Calculated properties

1. MoW6 [R-3], +4.5% (0001) biaxial strain, out-of-plane dimension fixed: r2SCAN (remark: doubtful) electronic DOS in a window of about ±0.2 eV centered on the Fermi energy 0.397 states/eV per atom
2. Os2Si2Th [I4/mmm], +3% uniaxial strain parallel to [001]: r2SCAN electronic DOS in a window of about ±0.2 eV centered on the Fermi energy 0.525 states/eV per atom, E_strained − E_unstrained 10.35 meV/atom, tension-positive uniaxial stress 5.971 GPa
3. CuPbPt2 [Fm-3m], in the Pt2CuHg lattice: WC electronic DOS in a window of about ±0.2 eV centered on the Fermi energy 0.478 states/eV per atom, average electron speed at the Fermi level 7.730 10⁵ m/s
4. CrHfN2 [P-6m2]: r2SCAN electronic DOS in a window of about ±0.2 eV centered on the Fermi energy 0.356 states/eV per atom, average electron speed at the Fermi level 2.962 10⁵ m/s, spin polarization near the Fermi level 43.28 %, largest local spin magnetic moment μ_spin 2.848 μB
5. Co2Ni2Pt [R3m], +2.4% biaxial strain parallel to (0001): r2SCAN electronic DOS in a window of about ±0.2 eV centered on the Fermi energy 1.096 states/eV per atom, spin polarization near the Fermi level -74.47 %, largest local spin magnetic moment μ_spin 2.007 μB
6. CoFeNiPt [P4mm]: PBE electronic DOS in a window of about ±0.2 eV centered on the Fermi energy 0.894 states/eV per atom, average electron speed at the Fermi level 2.683 10⁵ m/s, spin polarization near the Fermi level -63.36 %, largest local spin magnetic moment μ_spin 2.812 μB
7. CrP [P63/mmc]: PBEsol electronic DOS in a window of about ±0.2 eV centered on the Fermi energy 0.606 states/eV per atom, average electron speed at the Fermi level 3.528 10⁵ m/s
8. MoN2Zr [P-6m2]: RPBE electronic DOS in a window of about ±0.2 eV centered on the Fermi energy 0.528 states/eV per atom
9. InB3N3Sb [Pmm2]: PBE+D3(BJ) electronic DOS in a window of about ±0.2 eV centered on the Fermi energy 0.193 states/eV per atom
10. AgCu3Ni2Sn2 [Amm2], at 8 GPa: PBEsol electronic DOS in a window of about ±0.2 eV centered on the Fermi energy 0.429 states/eV per atom
11. Se2Ti, two-dimensional (2D) nanosheet, strained +2% along both in-plane axes: PBE (remark: doubtful) electronic DOS in a window of about ±0.2 eV centered on the Fermi energy 0.221 states/eV per atom
12. ordered Zr0.5Ti0.5N [R-3m]: rSCAN electronic DOS in a window of about ±0.2 eV centered on the Fermi energy 0.379 states/eV per atom, average electron speed at the Fermi level 7.120 10⁵ m/s
13. Ag3CSc [Pm-3m]: PBEsol electronic DOS in a window of about ±0.2 eV centered on the Fermi energy 0.830 states/eV per atom
14. AlBAs2 [P-3m1]: TPSS electronic DOS in a window of about ±0.2 eV centered on the Fermi energy 0.316 states/eV per atom
15. MnCo2 [P-3m1], +2% uniaxial strain along [1-100], other dimensions held: r2SCAN electronic DOS in a window of about ±0.2 eV centered on the Fermi energy 1.546 states/eV per atom, average electron speed at the Fermi level 2.853 10⁵ m/s
16. AuCrTe2 [P-3m1], +2% biaxial strain parallel to (11-20): LAK electronic DOS in a window of about ±0.2 eV centered on the Fermi energy 0.331 states/eV per atom, average electron speed at the Fermi level 5.190 10⁵ m/s, spin polarization near the Fermi level 36.73 %, largest local spin magnetic moment μ_spin 3.567 μB
17. Se [C2/m]: PBE+D3(BJ) (remark: doubtful: the k-mesh, or the interpolation on it, may be too coarse) electronic DOS in a window of about ±0.2 eV centered on the Fermi energy 0.173 states/eV per atom, average electron speed at the Fermi level 5.888 10⁵ m/s
18. Hf2S [P63/mmc], -2.4% (0001) biaxial strain, out-of-plane dimension fixed: AM05 electronic DOS in a window of about ±0.2 eV centered on the Fermi energy 0.442 states/eV per atom
19. AuFInN [R3m]: PBE+D3 electronic DOS in a window of about ±0.2 eV centered on the Fermi energy 0.333 states/eV per atom, average electron speed at the Fermi level 1.853 10⁵ m/s
20. GeSiVZr [Pmm2]: LDA electronic DOS in a window of about ±0.2 eV centered on the Fermi energy 0.553 states/eV per atom
21. AgInTe2 [R3m]: PBE electronic DOS in a window of about ±0.2 eV centered on the Fermi energy 0.193 states/eV per atom, average electron speed at the Fermi level 3.090 10⁵ m/s
22. PbSiSn2 [P-4m2], in the Sn2GeSi lattice: PBEsol (remark: doubtful) electronic DOS in a window of about ±0.2 eV centered on the Fermi energy 0.075 states/eV per atom
23. Co3Ru3Ta2 [Pmmm]: PBE electronic DOS in a window of about ±0.2 eV centered on the Fermi energy 1.110 states/eV per atom
24. Co2Nb [Fd-3m]: PBE electronic DOS in a window of about ±0.2 eV centered on the Fermi energy 1.565 states/eV per atom
25. Hf2Si4TaTi [Pm]: rev-vdW-DF2 electronic DOS in a window of about ±0.2 eV centered on the Fermi energy 0.416 states/eV per atom
26. MoW2 [P-3m1]: PBE electronic DOS in a window of about ±0.2 eV centered on the Fermi energy 0.509 states/eV per atom, average electron speed at the Fermi level 7.560 10⁵ m/s
27. B2CLuNi2 [I4/mmm], +3.6% biaxial strain parallel to (110): r2SCAN electronic DOS in a window of about ±0.2 eV centered on the Fermi energy 0.472 states/eV per atom
28. CInV2 [P63/mmc], -3% biaxial strain parallel to (0001): vdW-DF electronic DOS in a window of about ±0.2 eV centered on the Fermi energy 0.639 states/eV per atom
29. MgN4PbTa2 [I-4m2]: LAK electronic DOS in a window of about ±0.2 eV centered on the Fermi energy 0.403 states/eV per atom
30. AuCu2In2Ni [P-6m2]: WC electronic DOS in a window of about ±0.2 eV centered on the Fermi energy 0.330 states/eV per atom
31. NbP [Fm-3m]: RPBE electronic DOS in a window of about ±0.2 eV centered on the Fermi energy 0.720 states/eV per atom
32. PtNi3Ge4 [Pm]: PBEsol electronic DOS in a window of about ±0.2 eV centered on the Fermi energy 0.309 states/eV per atom